* H-covered Ge(110), neutral S atom on Ge's site, 1.36 nm² slab cell: RPBE//r2SCAN+rVV10 (remark: r2SCAN+rVV10 missed its lab check) energy of the atom in the fourth layer relative to the sixth layer -0.01 eV, surface segregation energy from the sixth layer, with the H at the top-layer site going to ½ H2 gas (negative if favored) -1.11 eV
* GaN(0001) with adsorbed H, neutral As atom on N's site, 3/4 ML H, 1.05 nm² supercell: r2SCAN+rVV10 (remark: this method missed its lab check; includes a rearrangement of the surface) energy of the atom in the fourth layer relative to the sixth layer -0.35 eV